Simulation summary

- Si-terminated NiSi2(111) with an adlayer of SiF, 1.15 nm² surface supercell: rev-vdW-DF2 (remark: lies above a mixture of thinner and denser layers in rev-vdW-DF2) φ (coverage 2.6 nm⁻²) 5.28 eV, layer-averaged Bader charge of the adsorbates at a surface density of 2.6 nm⁻² 0.06 e
- initially bare Cu(111), after adsorbing 6.1 F per nm², 0.66 nm² cell: RPBE//r2SCAN+rVV10 (remark: r2SCAN+rVV10 missed its lab check on level shifts) work function (WF) 5.59 eV, ΔΦ relative to the unmodified surface 0.93 eV
- an adlayer of IrCp on Ir(111), 1.61 nm² cell: rev-vdW-DF2 φ (coverage 0.6 nm⁻²) 4.81 eV, layer-averaged Bader charge of the adsorbates at a surface density of 0.6 nm⁻² 0.32 e, φ (coverage 1.2 nm⁻²) 4.30 eV, layer-averaged Bader charge of the adsorbates at a surface density of 1.2 nm⁻² 0.24 e, φ (coverage 1.9 nm⁻²) 4.01 eV, layer-averaged Bader charge of the adsorbates at a surface density of 1.9 nm⁻² 0.19 e
- one Na adatom on free-standing graphene with an alternating N,O rim-substituted divacancy (4 substituted sites), adsorption site, 70-atom periodic sheet: r2SCAN+rVV10 work function of the atom-bearing side 3.26 eV
- C5H5 adsorbate layer on the molybdenum (321) surface, 1.11 nm² surface supercell: rev-vdW-DF2 φ (coverage 0.9 nm⁻²) 3.99 eV, layer-averaged Bader charge of the adsorbates at a surface density of 0.9 nm⁻² -0.51 e, φ (coverage 1.8 nm⁻²) 3.66 eV, layer-averaged Bader charge of the adsorbates at a surface density of 1.8 nm⁻² -0.57 e, φ (coverage 2.7 nm⁻²) 3.48 eV, layer-averaged Bader charge of the adsorbates at a surface density of 2.7 nm⁻² -0.56 e
- bare Pt(111) following bromine adsorption, 15.0 × 10¹⁴ cm⁻² Br added, surface unit cell of 0.80 nm²: r2SCAN+rVV10 (remark: a rebuilt layer, which a real surface needn't reach; r2SCAN+rVV10's magnetism here may be an artefact; this method missed its lab check on level shifts) work function (WF) 6.33 eV, ΔΦ relative to the unmodified surface 0.53 eV
- nickel silicide (NiSi) (space group Pnma), free-standing (010) slab, 1.84 nm thick,, 11 layers of atoms, upper face decorated with ordered nitrogen adatoms at an areal density of 3.5 nm⁻²: PBEsol on rescaled r2SCAN geometries (remark: this method missed its lab check on elements' work functions) WF (avg. of top and bottom faces) 4.76 eV
- CH3/Ti5Si3(0001), Si/Ti-terminated surface, 1.44 nm² surface supercell: rev-vdW-DF2 (remark: the surface itself rearranges) φ (coverage 11.8 nm⁻²) 3.82 eV, layer-averaged Bader charge of the adsorbates at a surface density of 11.8 nm⁻² -0.64 e
- an adlayer of OH on Si-terminated ZrSi2(021) (axes c < a < b), 0.92 nm² cell: rev-vdW-DF2 (remark: the surface itself rearranges; at best metastable in rev-vdW-DF2; lies above a mixture of thinner and denser layers in rev-vdW-DF2; may be far too high, as forms that rebuild the surface were set aside) φ (coverage 16.4 nm⁻²) 3.46 eV, layer-averaged Bader charge of the adsorbates at a surface density of 16.4 nm⁻² -0.81 e
- pristine C54-TiSi2(001), full inhibitor layer of (dimethylamino)trimethylsilane (bound by SiMe3(NMe2) → SiC3H9* + C2H6N*), 1.57 nm² surface unit cell, packing density 1.3 molecules/nm²: r2SCAN+rVV10 (remark: the slab has a lower form) surface work function 2.90 eV
- CHC-covered Mo/N-terminated β-Mo2N(001) surface, 1.08 nm² surface supercell: rev-vdW-DF2 φ (coverage 5.6 nm⁻²) 4.12 eV, layer-averaged Bader charge of the adsorbates at a surface density of 5.6 nm⁻² -1.25 e, φ (coverage 6.5 nm⁻²) 4.28 eV, layer-averaged Bader charge of the adsorbates at a surface density of 6.5 nm⁻² -1.16 e, φ (coverage 7.4 nm⁻²) 4.26 eV, layer-averaged Bader charge of the adsorbates at a surface density of 7.4 nm⁻² -0.98 e
- Al (space group Fm-3m), free-standing (111) slab, 0.23 nm thick,, number of atomic layers N = 1: RPBE on rescaled r2SCAN geometries (remark: this method missed its lab check on elements' work functions) WF 4.26 eV
- an adlayer of atomic H on Al/Ru-terminated RuAl(110), 1.01 nm² cell: rev-vdW-DF2 φ (coverage 9.9 nm⁻²) 5.05 eV, layer-averaged Bader charge of the adsorbates at a surface density of 9.9 nm⁻² -0.37 e, φ (coverage 11.8 nm⁻²) 5.05 eV, layer-averaged Bader charge of the adsorbates at a surface density of 11.8 nm⁻² -0.36 e, φ (coverage 13.8 nm⁻²) 5.07 eV, layer-averaged Bader charge of the adsorbates at a surface density of 13.8 nm⁻² -0.36 e
- atomic Cl adlayer on Ru(0001), 1.02 nm² surface supercell: rev-vdW-DF2 φ (coverage 5.9 nm⁻²) 5.26 eV, layer-averaged Bader charge of the adsorbates at a surface density of 5.9 nm⁻² -0.43 e, φ (coverage 6.9 nm⁻²) 5.51 eV, layer-averaged Bader charge of the adsorbates at a surface density of 6.9 nm⁻² -0.43 e, φ (coverage 7.9 nm⁻²) 5.50 eV, layer-averaged Bader charge of the adsorbates at a surface density of 7.9 nm⁻² -0.42 e
- H/NiAl(110) with 8.7 H atoms nm⁻² adsorbed on the originally clean surface, surface unit cell of 0.92 nm²: r2SCAN+rVV10 (remark: this method missed its lab check on level shifts) work function (WF) 4.33 eV, ΔΦ relative to the unmodified surface -0.55 eV
- pseudomorphic Nb on Pt(100), 2 monolayers: r2SCAN+rVV10 (remark: the program warned about an electronic state) workfunction 4.73 eV, nearest-neighbor distance from the first layer to substrate Pt 2.81 angstrom, net Bader charge per atom of the first layer 0.73 e, absolute value of the Hirshfeld-projected spin moment per atom, top layer 0.00 Bohr magnetons, εd − EF (top layer) 0.94 eV
- CN adlayer on the Si-terminated MoSi2(112) surface (tetragonal phase), 1.24 nm² surface supercell: rev-vdW-DF2 (remark: the surface itself rearranges) φ (coverage 8.1 nm⁻²) 7.57 eV, layer-averaged Bader charge of the adsorbates at a surface density of 8.1 nm⁻² -1.25 e, φ (coverage 9.7 nm⁻²) 7.70 eV, layer-averaged Bader charge of the adsorbates at a surface density of 9.7 nm⁻² -1.17 e
- Ta grown pseudomorphically on V(100), 3 ML coverage: r2SCAN+rVV10 (remark: the slab's magnetism may be an artefact) workfunction 4.67 eV, nearest-neighbour distance between first-layer atoms and substrate V atoms 2.71 angstrom, net Bader charge per atom of the first layer -0.14 e, absolute value of the Hirshfeld-projected spin moment per atom, top layer 0.00 Bohr magnetons, εd − EF (top layer) 0.82 eV
- platinum silicide (PtSi) (space group Pnma), freestanding NW (wire axis ∥ [100], D = 0.45 nm), 6 atoms per unit cell, composition Pt3Si3: PBEsol on rescaled r2SCAN geometries (remark: this method missed its lab check on elements' work functions; partly reconstructed from the ideal cut; counted from a Fermi level inside its gap) WF 4.61 eV
- pseudomorphic Ti on TiN(111) with 1 ML O in place of the next N layer, 1 ML: r2SCAN+rVV10 (remark: an idealized termination) workfunction 4.38 eV, nearest-neighbor distance from the first layer to substrate O 2.16 angstrom, absolute value of the Hirshfeld-projected spin moment per atom, top layer 0.91 Bohr magnetons, εd − EF (top layer) 0.78 eV
- Fe grown pseudomorphically on Mo(110), 3 ML coverage: r2SCAN+rVV10 workfunction 4.28 eV, nearest-neighbor distance from the first layer to substrate Mo 2.57 angstrom, net Bader charge per atom of the first layer -0.04 e, absolute value of the Hirshfeld-projected spin moment per atom, top layer 3.08 Bohr magnetons, εd − EF (top layer) -1.14 eV
- palladium silicide (Pd2Si) (space group P-62m), freestanding NW (wire axis ∥ [0001], D = 0.96 nm), 18 atoms per unit cell, composition Pd12Si6: r2SCAN (remark: this method missed its lab check on elements' work functions) WF 4.47 eV
- one Fe atom on free-standing monolayer 1H-TaS2 with one Ta vacancy, where it lands, in a periodic sheet of 47 atoms: rev-vdW-DF2 work function of the atom-bearing side 6.07 eV
- Ru grown pseudomorphically on Zn(0001), 2 ML coverage: r2SCAN+rVV10 workfunction 5.16 eV, nearest-neighbor distance from the first layer to substrate Zn 2.69 angstrom, net Bader charge per atom of the first layer -0.06 e, absolute value of the Hirshfeld-projected spin moment per atom, top layer 0.02 Bohr magnetons, εd − EF (top layer) -1.82 eV
- pseudomorphic Cu on Os(0001), 3 monolayers: r2SCAN+rVV10 workfunction 4.54 eV, nearest-neighbor distance from the first layer to substrate Os 2.63 angstrom, net Bader charge per atom of the first layer 0.07 e, absolute value of the Hirshfeld-projected spin moment per atom, top layer 0.00 Bohr magnetons, εd − EF (top layer) -2.30 eV
- layer of adsorbed C5H5 on the Co/Si-terminated CoSi2(110) slab, 1.21 nm² surface supercell: rev-vdW-DF2 (remark: a forced packing, past saturation) φ (coverage 4.9 nm⁻²) 4.34 eV, layer-averaged Bader charge of the adsorbates at a surface density of 4.9 nm⁻² -1.03 e
- coherently strained Ti film on clean Ta-terminated θ-TaN(0001), 3 ML coverage: r2SCAN+rVV10 (remark: the slab's magnetism may be an artefact) workfunction 4.11 eV, nearest-neighbor distance from the first layer to substrate Ta 2.96 angstrom, absolute value of the Hirshfeld-projected spin moment per atom, top layer 1.50 Bohr magnetons, εd − EF (top layer) 1.19 eV
- molybdenum silicide (Mo3Si) (space group Pm-3n), free-standing (110) slab, 0.43 nm thick,, 5-atomic-layer slab with two Si-terminated surfaces: PBEsol on rescaled r2SCAN geometries (remark: this method missed its lab check on elements' work functions) WF 4.60 eV
- Ir grown pseudomorphically on Pd(100), 1 ML: r2SCAN+rVV10 (remark: the program warned about an electronic state; the slab's magnetism may be an artefact) workfunction 5.88 eV, nearest-neighbor distance from the first layer to substrate Pd 2.67 angstrom, net Bader charge per atom of the first layer -0.04 e, absolute value of the Hirshfeld-projected spin moment per atom, top layer 0.07 Bohr magnetons, εd − EF (top layer) -1.84 eV
- F-covered cubic TaN(100) at a coverage of 1.3 F atoms/nm², starting from the clean surface, surface unit cell of 0.77 nm²: rev-vdW-DF2//r2SCAN+rVV10 (remark: the starting surface has a lower form) work function (WF) 4.10 eV, ΔΦ relative to the unmodified surface 0.59 eV
- tantalum arsenide (TaAs) (space group I41md), free-standing (112) slab, 1.12 nm thick,, Ta-terminated upper face, dissimilar lower face, 10 atomic layers: PBEsol on rescaled r2SCAN geometries (remark: this method missed its lab check on elements' work functions) WF (avg. of top and bottom faces) 4.23 eV
- pseudomorphic Pt on TiN(111), with a full layer of O in the places of the next N, 3 monolayers: r2SCAN+rVV10 (remark: an idealized termination) workfunction 5.43 eV, nearest-neighbor distance from the first layer to substrate O 2.16 angstrom, net Bader charge per atom of the first layer 0.12 e, absolute value of the Hirshfeld-projected spin moment per atom, top layer 0.46 Bohr magnetons, εd − EF (top layer) -2.12 eV